{"formula": "CaGa2MoO6", "sg": "C2/c", "xc": "r2SCAN+U", "distance to the next valence band of its spin [eV]": 0.48}
{"formula": "NaCl·H₂O", "sg": "No. 51", "xc": "r2SCAN+rVV10 shifted to the HSE06 gap", "onset of direct absorption at 1 per μm [eV]": 6.65, "calculated onset above band gap [eV]": 0.08, "onset of direct absorption at 10 per μm [eV]": 7.26, "direct absorption at 589 nm [per μm]": 0.00, "efficiency of an ideal solar cell 0.5 μm thick by direct absorption [%]": 0.0}
{"formula": "HfTaCr₄", "sg": "No. 216", "xc": "r2SCAN", "electrons per atom (filled shells, Hf 5d)": 3.0, "band centre from the Fermi level (filled shells, Hf 5d) [eV]": -2.19, "electrons per atom (filled shells, Ta 5d)": 3.9, "band centre from the Fermi level (filled shells, Ta 5d) [eV]": -2.16, "electrons per atom (filled shells, Cr 3d)": 5.2, "band centre from the Fermi level (filled shells, Cr 3d) [eV]": -1.95}
{"formula": "CoMnTe2", "sg": "P-4m2", "xc": "r2SCAN+rVV10", "mean Bader basin volume (Co) [Å³]": 14.9, "mean Bader basin volume (Mn) [Å³]": 13.5, "mean Bader basin volume (Te) [Å³]": 36.5}
{"formula": "NbZn₇", "sg": "No. 225", "xc": "r2SCAN", "mean Bader basin volume (Nb) [Å³]": 15.9, "mean Bader basin volume (Zn) [Å³]": 14.7}
{"formula": "C6H6Br2", "sg": "P3221", "xc": "r2SCAN+rVV10", "mean Bader charge (C) [e]": -0.05, "mean Bader charge (H) [e]": 0.07, "mean Bader charge (Br) [e]": -0.06}
{"formula": "alpha-gadolinium sesquisulfide", "xc": "r2SCAN", "electrons per atom (filled shells, Gd 5d)": 1.8, "electrons per atom (filled shells, Gd 4f)": 7.1, "band centre from the valence band top (filled shells, Gd 4f) [eV]": -4.48, "electrons per atom (filled shells, S 3p)": 4.7, "band centre from the valence band top (filled shells, S 3p) [eV]": -2.20}
{"formula": "HfAuAl", "sg": "No. 189", "xc": "r2SCAN", "field gradient Vzz (Hf) [×10²¹ V/m²]": 16.1, "field gradient's asymmetry (Hf)": 0.99, "quadrupole coupling size (Hf) [MHz]": 1315, "highest NQR line (Hf) [MHz]": 252, "field gradient Vzz (Al) [×10²¹ V/m²]": -0.82, "field gradient's asymmetry (Al)": 0.23}
{"formula": "Tl₄GeSe₄", "sg": "No. 15", "xc": "r2SCAN+rVV10", "electron mass (along b) [m_e]": 0.31, "electron mass (at 18° from the normal to the ab plane) [m_e]": 0.34, "electron mass (at 18° from a) [m_e]": 0.97}
{"formula": "In3AsS3", "sg": "Cm", "xc": "r2SCAN+rVV10", "bulk modulus [GPa]": 32}
{"formula": "LiBeAs", "sg": "P4/nmm", "xc": "GW (G0W0@r2SCAN)", "calculated least direct gap [eV]": 2.36, "quasiparticle weight at valence top": 0.79, "quasiparticle weight at conduction bottom": 0.80, "calculated band gap with spin-orbit coupling [eV]": 1.97, "calculated least direct gap with spin-orbit coupling [eV]": 2.26}
{"formula": "MgAl₂Si₆O₁₆", "sg": "No. 1", "xc": "r2SCAN", "nearest neighbours (Si–O) [Å]": 1.57, "nearest neighbours (Al–O) [Å]": 1.71, "nearest neighbours (Mg–O) [Å]": 1.95}
{"formula": "LaGeO₃Cl", "sg": "No. 12", "xc": "r2SCAN shifted to the HSE06 gap", "refractive index at long wavelengths": 1.87, "electronic permittivity": 3.51, "refractive index at 589 nm": 1.90, "birefringence at long wavelengths": 0.038, "birefringence at 589 nm": 0.041, "Abbe number": 46}
{"formula": "Ca₂MgN₂", "sg": "No. 14", "xc": "HSE06", "calculated band gap [eV]": 2.4}
{"formula": "MnFeAl₂", "sg": "No. 123", "xc": "r2SCAN", "permittivity at 633 nm (ε1)": 3.9, "permittivity at 633 nm (ε2)": 19}
{"formula": "Ba9As4S15", "sg": "R3m", "xc": "r2SCAN+rVV10", "nearest neighbours (As–S) [Å]": 2.27, "nearest neighbours (Ba–S) [Å]": 3.07}